First-principles data

Q: What does r2SCAN meta-GGA give for Fr2AsP2 (Fmmm, #69)?
A: The ΔHf is -0.54 eV/atom.

Task: estimate the r2SCAN meta-GGA result for Sc2GaAlN4 (P2/m) (+1% uniaxial strain along [100]).
Answer: unit-cell parameter a 5.305 Å, b lattice parameter 3.068 Å, lattice constant c 5.351 Å, density ρ 4.936 g cm⁻³, avg. NN distance rNN 2.136 Å and shortest bond length from Sc to its first coordination sphere 2.197 Å

Q: What does MACE-MPA-0 (machine-learned potential) give for Be2ZnCdTe4 (Pm, #6)?
A: The mean atomic volume is 27.7 Å³ per atom.

Q: What does DFT-LDA give for Co7Au (Fm-3m, #225)?
A: The ΔHf is 0.15 eV/atom.

Q: What does rSCAN give for Ru2Rh3Al5 (P4/mmm, #123)?
A: The N(E) within ~0.2 eV of EF is 0.298 states/eV per atom.

Q: What does DFT (PBEsol) give for MnFe7N2 (I4/mmm) (remark: doubtful: the cell and its end members may not have kept one structure)?
A: The Mn4N–Fe4N mixing energy (Pm-3m endmembers as reference) is -0.278 meV atom⁻¹.

Q: What does r2SCAN meta-GGA give for Cu3Zn5 (Cmmm)?
A: The density ρ is 8.410 g cm⁻³, the avg. NN distance rNN is 2.560 Å, the unit-cell parameter a is 6.936 Å, the b lattice parameter is 7.657 Å, the lattice constant c is 3.849 Å and the average first-shell bond length around the Cu site is 2.671 Å.

Task: estimate the MACE-MPA-0 (machine-learned potential) result for A15 V3Au (-1.2% equibiaxial strain in (001)).
Answer: lowest Γ-point phonon frequency excluding acoustic modes (imaginary reported as negative) 69.30 1/cm

Q: What does r2SCAN meta-GGA give for Cs3KH4O4 (P1, #1) (remark: without LO-TO splitting)?
A: The highest optical phonon frequency at Γ is 3652 1/cm.

Task: estimate the mBEEF result for TaO2F (Imma, #74).
Answer: computed direct gap Eg,dir 2.972 eV
As measured, TaO2F (Pm-3m) has an optical gap of 4.1 eV (powder, diffuse reflectance).

Q: What does HSE06 hybrid DFT give for CdRuF6 (R-3)?
A: The magnetization M is 0.25 μ_B/atom.

Q: What does r2SCAN meta-GGA give for Pt3Cd2Cu (P-3m1, #164)?
A: The mean atomic volume is 15.9 Å³ per atom.

Q: What does r2SCAN meta-GGA give for SnSb2O6 (C2/c, #15)?
A: The ΔHf is -1.45 eV/atom.

Q: What does WC+SOC give for FeGa (Pm-3m, #221) (constrained to the FeAl lattice)?
A: The N(E) within ~0.2 eV of EF is 1.144 states/eV per atom, the mean magnitude of the group velocity on the Fermi surface is 2.782 10⁵ m/s and the largest atomic spin magnetic moment is 0.699 μ_B.

Task: estimate the PBEsol+SOC result for B1 CaPo.
Answer: mean atomic volume 33.8 Å³ per atom

Q: What does DFT (PBEsol) give for LuSi2 (I41/amd)?
A: The computed band-gap energy is 0.00 eV.

Q: What does r2SCAN meta-GGA give for Mg4SSe2Te (P-4m2)?
A: The lowest Γ-point phonon frequency excluding acoustic modes (imaginary reported as negative) is 54.35 1/cm, the ε∞ (isotropic average) is 4.376, the n_avg (long-wavelength limit, mean over directions) is 2.092 and the signed birefringence (nε − nω) is 0.001.

Task: estimate the HSE06 hybrid DFT result for MgCrO4 (Cmcm).
Answer: computed band-gap energy 3.76 eV

Q: What does HSE06 hybrid DFT give for NaAlPb2O6 (R3, #146) (constrained to the NaFePb2O6 lattice)?
A: The computed direct gap Eg,dir is 1.130 eV.

Q: What does HSEsol give for MgZnGa (P6_3/mmc, #194)?
A: The lowest Γ-point phonon frequency excluding acoustic modes (imaginary reported as negative) is -40.00 1/cm.

Q: What does HSE06 hybrid DFT give for CaNiAgSi2 (I-4m2, #119) (constrained to the CaNiCuSi2 lattice)?
A: The computed band-gap energy is 0.00 eV.

Q: What does r2SCAN meta-GGA give for Sn2Ge3 (C2/m)?
A: The N(E) within ~0.2 eV of EF is 0.019 states/eV per atom.

Q: What does SevenNet-l3i5 (machine-learned potential) give for MgCdSn2As4 (I-4)?
A: The lowest Γ-point phonon frequency excluding acoustic modes (imaginary reported as negative) is 49.40 1/cm.

Q: What does DFT (PBEsol) give for Mg3Nb2O8 (C2/m, #12) (remark: without LO-TO splitting)?
A: The highest optical phonon frequency at Γ is 841 1/cm.